{"compound": "CrB₄(100) [Pnnm] on top of SrBiO₃(011) [P2₁/c]", "method": "r²SCAN+rVV10", "remark": "this method failed a lab check: work of separation", "work of separation per unit area [J/m2]": 3.65}
{"compound": "YSi₂(101̄0) [P6/mmm] on top of Y₃Al₅O₁₂(100) [Ia3̄d]", "method": "r²SCAN+rVV10", "remark": "this method failed a lab check: work of separation", "work of separation per unit area [J/m2]": 1.35}
{"compound": "BaHfN₂(001) [P4/nmm] on top of SrCl₂(111) [Fm3̄m]", "method": "r²SCAN+rVV10", "work of separation per unit area [J/m2]": 0.35, "shortest nearest-neighbor distance across the interface [angstrom]": 3.17, "interface dipole [eV]": -0.47}
{"compound": "ScPd₃(100) [Pm3̄m] on top of Cr(100) [Im3̄m]", "method": "r²SCAN+rVV10", "work of separation per unit area [J/m2]": 3.21, "shortest nearest-neighbor distance across the interface [angstrom]": 2.51, "contact potential difference [eV]": 0.92}
{"compound": "DyH₂(110) [Fm3̄m] on top of Ta₅Ge₃(110) [I4/mcm]", "method": "r²SCAN+rVV10", "work of separation per unit area [J/m2]": 2.70, "shortest nearest-neighbor distance across the interface [angstrom]": 1.93, "contact potential difference [eV]": -3.02}
{"compound": "Fm-3m ScS(100) on Fddd RuAl2(101)", "method": "r²SCAN+rVV10", "remark": "this method failed a lab check: work of separation", "work of separation per unit area [J/m2]": 1.44}
{"compound": "PtSi(011) [Pnma] on top of Cu₃Sn(100) [Pmmn]", "method": "r²SCAN+rVV10", "work of separation per unit area [J/m2]": 2.09, "shortest nearest-neighbor distance across the interface [angstrom]": 2.25, "contact potential difference [eV]": 0.32}
{"compound": "Fm-3m Ca(111) on Pm-3n Mo3Ge(111)", "method": "r²SCAN+rVV10", "work of separation per unit area [J/m2]": 2.56, "shortest nearest-neighbor distance across the interface [angstrom]": 2.89, "contact potential difference [eV]": -1.44}
{"compound": "Pd(111)/thortveitite-structured Sc₂Si₂O₇(110)", "method": "r²SCAN+rVV10", "remark": "this method failed a lab check: a work of adhesion's change between two substrates", "interface separation energy [J/m2]": 0.99, "work of adhesion (capped at twice the metal surface energy) [J/m2]": 0.99, "contact angle [°]": 118}
{"compound": "Fm-3m YB12(110) on P63/mcm Ti5Si3(10-10)", "method": "r²SCAN+rVV10", "work of separation per unit area [J/m2]": 5.05, "shortest nearest-neighbor distance across the interface [angstrom]": 2.12, "contact potential difference [eV]": 1.69}
{"compound": "Ac(111) [Fm3̄m] on top of Ru(0001) [P6₃/mmc]", "method": "r²SCAN+rVV10", "work of separation per unit area [J/m2]": 3.31, "shortest nearest-neighbor distance across the interface [angstrom]": 2.76, "contact potential difference [eV]": -2.01}
{"compound": "Mo(110) [Im3̄m] on top of MnPt(110) [P4/mmm]", "method": "r²SCAN+rVV10", "work of separation per unit area [J/m2]": 4.75, "shortest nearest-neighbor distance across the interface [angstrom]": 2.68, "contact potential difference [eV]": 0.06}
{"compound": "CuZn(110)/B-ended aluminium diboride-structured AlB₂(0001)", "method": "r²SCAN+rVV10", "interface separation energy [J/m2]": 2.80, "work of adhesion (capped at twice the metal surface energy) [J/m2]": 2.80, "contact angle [°]": 43, "equilibrium interfacial distance d0 [angstrom]": 1.91}
{"compound": "SrO₂(001) [I4/mmm] on top of MgF₂(100) [P4₂/mnm]", "method": "r²SCAN+rVV10", "work of separation per unit area [J/m2]": 0.25, "shortest nearest-neighbor distance across the interface [angstrom]": 2.51, "interface dipole [eV]": -0.06}
{"compound": "Cr(110)/HfO₂(100) (polar orthorhombic hafnia type)", "method": "r²SCAN+rVV10", "remark": "this method failed a lab check: a work of adhesion's change between two substrates", "interface separation energy [J/m2]": 2.25, "work of adhesion (capped at twice the metal surface energy) [J/m2]": 2.25, "contact angle [°]": 106}
{"compound": "GeS(001) [Pnma] on top of Sc₂S₃(001) [Fddd]", "method": "r²SCAN+rVV10", "work of separation per unit area [J/m2]": 0.44, "shortest nearest-neighbor distance across the interface [angstrom]": 2.76, "interface dipole [eV]": -0.05}